Within r2SCANh, La17TmBi6O36 [P1] (remark: 4f levels left out) is found to have a calculated E_gap with SO coupling of 3.50 eV.
Within r²SCAN, InTe [P63/mmc] is found to have a r2SCAN electronic dielectric constant of 8.95.
NdCo₂B₂ (105) [I4/mmm] (spin polarisation off) was studied in r²SCAN, where its work function Φ equals 3.12 eV.
Within r²SCAN, PaFeAl (100) [C2/m] (spin polarisation off) is found to have a work function Φ of 3.94 eV.
MgRu₄Sn₃ [I4/mmm] was studied in r²SCAN, where its V/N equals 15.9 Å^3/atom.
Within HSE06 with spin-orbit coupling where it matters, at 300 K, AgGaTeSe [I2₁2₁2₁] is found to have a valence-band DOS effective mass md* from HSE06 of 0.41 m₀.
Pd4Au3Ga [I4/mmm] was studied in r²SCAN, where its incompressibility equals 167 GPa.
Interstitial Li (Liᵢ) in ordered MgTe₀.₇₅S₀.₂₅ [Pmm2] was studied in r2SCAN+rVV10, where its volume occupied by a single inserted Li atom equals 7.6 Å^3 and its change in total magnetic moment of the cell on adding one Li atom equals 0.00 Bohr magnetons.
Within r²SCAN, Ge5Te6 [C2/m] is found to have a rigidity modulus of 15 GPa and an elastic modulus (E) of 40 GPa.
ZrTe₃ [P2₁/m] (scheme: MBD-FI, parts: layers) was studied in HSE06+TS, where its HSE06+TS exfoliation energy equals 31.3 meV/Å².
A neutral Te vacancy in CdBeTe2 [I-42d] (Te-rich) was studied in r2SCAN+rVV10, where its formation enthalpy equals 2.97 eV.
Y₁₅CrAu₁₆ [Fm3̄m] was studied in PBEsol, where its density equals 10.69 g/cm3, its decomposition energy (negative if stable) equals 82 meV atom⁻¹ and its DOS at EF equals 0.60 per eV per atom.
Na₃SmCl₆ [R3] was studied in r2SCAN+rVV10, where its rigidity modulus equals 10 GPa and its elastic modulus (E) equals 26 GPa.
FeTaTe₃ [P2₁/m] was studied in r2SCAN+rVV10, where its density equals 7.69 g/cm3, its decomposition energy (negative if stable) equals -9 meV atom⁻¹ and its cohesive energy per atom equals 4.46 eV atom⁻¹.
wolframite-type MnMoO4 [P2/c] was studied in r2SCAN+rVV10, where its incompressibility equals 137 GPa.
ordered MgTe₀.₇₅Se₀.₂₅ [P4̄m2] was studied in HSE06+D3, where its heat of formation equals -1.07 eV atom⁻¹.
Within r2SCAN+rVV10, Pt₃CuAs₈ [R3̄] is found to have a rigidity modulus of 76 GPa and an elastic modulus (E) of 192 GPa.
Within HSE06, CaGa2Te4 [Cccm] is found to have a calculated electronic band gap of 0.94 eV.
Within r²SCAN, CuMg₂AlSe₄ [Pmn2₁] is found to have an εs of 7.6.
Within r²SCAN, AgBO₂ (100) [Cc] is found to have an E_surf of 0.41 J m-2.
Within r²SCAN, SrAg₂Ga (101) [Pnma] is found to have a work function Φ of 2.58 eV.
Within r2SCAN+rVV10, SrAl₄O₇ (311̄) [C2/c] (remark: about 0.4 eV less on a face of like energy) is found to have a semilocal ionization energy of 7.26 eV and a χ (semilocal DFT) of 2.84 eV.
Within r²SCAN, Pt₅ZnGa₂ [Cmmm] is found to have a rigidity modulus of 78 GPa and an elastic modulus (E) of 209 GPa.
Within the study of adsorption in BEEF-vdW (on RPBE's structures), the (11-20) surface of Ti2VMo2 [R-3m] is found to have a σ_BEEF-vdW(ΔE_ads(H)) of 0.06 eV.
Interstitial P in Ni9GaB8 [Cmcm] was studied in r²SCAN (remark: with one B atom pushed out of its site), where its volume occupied by a single inserted P atom equals 14.6 Å^3.
Within r2SCAN+rVV10, AgInS₂ (011) [Pna2₁] is found to have an E_surf of 0.57 J m-2.
Within r2SCAN+rVV10, HfTe [P4/nmm] is found to have a V/N of 24.7 Å^3/atom.
Within r²SCAN, Hf₃Zr₆O [Cmc2₁] is found to have an incompressibility of 114 GPa.
Mg₆Se₅S [C2/m] was studied in r²SCAN, where its V/N equals 19.9 Å^3/atom.
Within r2SCAN+rVV10, PbSnS₂ (001) [Pmc2₁] is found to have an E_surf of 0.33 J m-2.
TaMo₈ [I4/mmm] was studied in RPBE, where its H adsorption energy (RPBE) equals -0.711 eV, its CO adsorption energy (RPBE) equals -1.53 eV and its difference in adsorption energy (H minus CO) calculated with the RPBE functional equals 0.82 eV.
Within r²SCAN, SrAg₂GeSe₄ (001) [I222] is found to have an E_surf of 0.35 J m-2.